Calculated properties

amorphous mixed oxide of indium, gallium and zinc in the atomic proportions 1:2:1, O atom (bonded to 3 Ga; 3.98 Å from the defect) at an O vacancy holding two H (charge +2; as one H on metal and a hydroxyl; the missing O was bonded to 1 Ga and 3 Zn; nearest metals Zn at 1.8 Å, Zn at 1.9 Å, Zn at 2.1 Å, Ga at 2.4 Å and In at 3.4 Å) by LAK on r2SCAN geometries (remark: such values missed their lab check; a learned potential made the glass) → ¹⁷O quadrupole coupling C_Q (eQV_zz/h) 5.30 MHz
pristine monoclinic HfO2(-111), surface Hf atom (bonded to 6 O, and to F of the adsorbate; 1.2 Å below the adsorbate-free surface's top heavy atom) beside intact adsorbed SF6, 0.76 nm⁻² coverage by HSE06 ΔSCF on r2SCAN+rVV10 geometries (remark: its lab check passed, but had no case like this; less sure for a transition metal in a compound) → Hf 4f7/2 relative binding energy (substrate line set to zero) 0.32 eV
bare Ru(0001) vs. methylated amorphous SiO2 standing in for SiOCH, σ(Si-CH3) = 2.8 nm⁻², σ(OH) = 1.4 nm⁻², initial uptake of RuO4 after the inhibitor 2,2,6,6-tetramethyl-3,5-heptanedione (enol) (100 Pa; a layer with a one-molecule gap in each cell wherever it stays), precursor gas at 10 Pa by transition-state theory on optB88-vdW//r2SCAN+rVV10 (no better than guessing on published processes) (remark: r2SCAN+rVV10 missed its lab check on sticking probabilities; first steps on ideal surfaces, not a film's selectivity; one patch of a glass that a learned potential made; the slab may have a lower form; this approach missed its lab check on selectivity; uptake on Ru(0001) is rough; uptake on SiOCH may be too low) → log10 of the uptake rate ratio of Ru(0001) to SiOCH at 150 °C 12.0, log10 of the uptake rate ratio of Ru(0001) to SiOCH at 250 °C 10.5, log10 of the uptake rate ratio of Ru(0001) to SiOCH at 350 °C 9.5
polar orthorhombic (Pca21) Hf0.5Zr0.5O2 with Sc on 6.25% of the cation sites and compensating vacancies on 1.56% of the O sites, (111) thin film, 0% epitaxial strain, one Hf15Zr15Sc2O63 SQS supercell, lowest unconstrained path found for ferroelectric switching of 32 f.u. by HSE06 on r2SCAN+rVV10 geometries (remark: not checked against measurements; its saddle is one of uniform reversal) → polarization switching barrier 43.9 meV per formula unit
hydroxylated α-Al2O3(0001) surface with 15.3 bridging OH groups per nm², Si atom (in C4H12NSi; bonded to 2 H and N, and to O of the surface) of the adsorbed product of the step O-H* + SiH2(NHtBu)2 → O-SiH2(NHtBu)* + tBuNH2, 0.73 nm⁻² coverage by r2SCAN+rVV10 (remark: the product may have lower forms) → shortest Si-H bond distance 1.48 Å, longest Si-H bond distance 1.49 Å, Si–N bond length 1.73 Å, adsorbate–substrate bond distance d(Si–O) 1.63 Å, Δz above the uppermost heavy atom of the adsorbate-free surface 1.7 Å
InGaZnO4 in the amorphous state, In atom (bonded to 6 O; 3.70 Å from the defect) at interstitial H (charge -1; as H on metal; nearest metals In at 1.8 Å, Zn at 2.0 Å, Ga at 2.9 Å, Ga at 3.0 Å and Ga at 3.2 Å) by r2SCAN (remark: not checked against measurements; a learned potential made the glass; usually not the lowest form at this charge; includes a lasting rearrangement of the glass; without the cell's charged background, about 0.2 eV higher per unit of positive charge; with the core hole its sign may differ) → initial-state In 1s binding energy relative to the average for indium in the defect-free film -0.27 eV, initial-state In 1s core-level binding energy shift relative to the same atom in the defect-free structure -0.06 eV
β-Si3N4(0001) with 6.0 NH2 and 6.0 NH per nm², band of the antisymmetric N-H stretch of weakly hydrogen-bonded NH2 bonded to Hf and Si (one mode per cell) at the reacting site before the step N-HfCl3* + NH3 → N-HfCl2(NH2)* + HCl (earlier: HfCl4 binds at N-H and loses Cl as HCl), 1.5 nm² cell by PBEsol → average length of the bonds undergoing the stretching vibration 1.025 Å
a Si vacancy near the interface of SiO2 on Si(110), 4.7 Å into the Si from interface 1, at a site bonded to 4 Si, Fermi level at the VBM of Si, against Si by HSE06 (remark: one site in one model; not checked against measurements) → formation energy, charge state 0 4.02 eV, formation energy, charge state -1 4.77 eV, formation energy, charge state -2 5.79 eV
gas-phase reaction AlCl2(OiPr) → AlCl(OiPr) + Cl by r2SCAN-D4//PBE0-D3(BJ) (remark: not checked against measurements) → reaction enthalpy for bond cleavage at 298 K 481.1 kJ/mol
intermediate in the aqueous cleavage of the Ga-As bond of Ga(OH)2(H2O)-AsH2 (a cluster model of GaAs) by water, 2 further explicit waters, in pure water, hydrolysis; at this point: with the bond whole and no new group other than water on the metal by ωB97M-V/SMD//B3LYP-D4 → Ga(central)–As(leaving) Wiberg index 0.67, q_IAO(central Ga) 1.21 e, IAO charge on the leaving As 0.39 e
bare (100) face of TiN, reaction Mo(MeCp)(CO)2(NO) → O* + C8H7MoNO2* (Mo(MeCp)(CO)2(NO) = dicarbonyl(methylcyclopentadienyl)(nitrosyl)molybdenum) at a full inhibitor layer of bis(dimethylamino)dimethylsilane (bound by SiMe2(NMe2)2 → SiC4H12N* + C2H6N*; 1.1 per nm²), less one molecule per cell,, lateral cell area 1.78 nm², under 10 Pa of gas by transition-state theory on r2SCAN+rVV10 (remark: not checked against measurements; an unconfirmed saddle; its electronic state is in doubt; with estimated vibrations) → Arrhenius activation energy of the reaction from the adsorbed state at 250 °C 0.50 eV, log10(ν / s⁻¹) of the reaction out of the adsorbed state at 250 °C 13.1, log k (base 10, k in s⁻¹) for the surface reaction from the adsorbed state at 250 °C 8.3, common logarithm of the rate coefficient for the reverse process (per second) at 250 °C 3.8, log10 of the reaction probability at 250 °C 0.0
In-Zn-O in the amorphous phase (In:Zn at. ratio 1:3), O atom (neighbours Zn at 1.97 Å (which has 4 O), Zn at 2.00 Å (4 O), Zn at 2.02 Å (5 O), In at 2.11 Å (6 O)), defect-free quenched configuration #1, spectral broadening 1 eV, measured ZnO peak used as the energy calibration standard by r2SCAN with a full core hole (remark: such values missed their lab check; a learned potential made the glass) → O K-edge absorption onset at a cross section of 0.25 Mb 531.97 eV, E_centroid (O K-edge XAS, 528–548 eV) 538.62 eV, energy of the 1st of 4 peaks in the oxygen K-edge X-ray absorption spectrum 534.3 eV, absorption peak position E_peak at the O K edge (peak 2 of 4) 538.1 eV, position of the 3rd of 4 oxygen K-edge X-ray absorption peaks 540.8 eV, oxygen K-edge absorption peak energy (4th of 4 peaks) 544.3 eV
surface reaction SiHN(C(CH3)(NCH3))(CH3)(ads) → SiN(C(CH3)(NCH3))(CH3)(ads) + H(ads) on Cu(111) by rev-vdW-DF2 → transition-state Si–H bond length for the bond being broken 1.90 Å, ν‡ (magnitude of the imaginary frequency, fixed slab) 343 cm⁻¹, net Bader charge of the adsorbate at the transition state 0.06 e, ΔZPE‡ (forward) -0.07 eV
Si3Ge (P-4m2) doped with aluminum to 7.5×10²⁰ cm⁻³ (2.08% of the silicon sites), ordered alloy, periodic array of neutral dopants, site beside 2 Si and 2 Ge, at the undoped r2SCAN lattice, site symmetry mm2, no spin-orbit coupling by TASK on r2SCAN geometries (remark: not checked against measurements; another form is close in energy, and other methods may prefer it) → hole–dopant coupling strength (RMS matrix element × cell volume, Δk = 0.57 Å⁻¹, 0.32 eV from the VBM) 85 eV Å³
4H-SiC (space group P63mc, no. 186), Va_C–Va_C complex, on two quasi-cubic C lattice sites, total spin moment 1 μB in the -1 charge state and 0 μB in the -2 charge state by r2SCAN (remark: such energies were too low in their lab check) → vertical photoionisation energy for electron release from charge state -2 0.60 eV, Eem for hole capture at q = -2 (vertical, if radiative) 2.00 eV
SiCl2(ads) on Rh(211) by detailed balance with unit sticking on r2SCAN+rVV10//rev-vdW-DF2 (remark: the same calculation in rev-vdW-DF2 missed its lab check on binding energies; some starts fell apart, so it may be short-lived; the slab's lower magnetic state isn't used) → log10 of the thermal desorption rate constant k_des in s⁻¹ at 200 °C -30.2, log10 of the thermal desorption rate constant k_des in s⁻¹ at 300 °C -22.0, log10 of the thermal desorption rate constant k_des in s⁻¹ at 400 °C -16.3